DFT results

- HfO2 (Pca21), +1% biaxial strain in the (001) plane: GGA-PBEsol longest O–neighbour distance in the first coordination sphere 2.242 angstrom, strain component in the direction normal to (001) -0.628 %
- PbGe5Si10 (P1, #1): PET-MAD-S 1.6 (machine-learned potential) isotropic shear modulus μ (Hill approximation) 45.18 GPa, polycrystalline Young's modulus (Hill) 113.1 GPa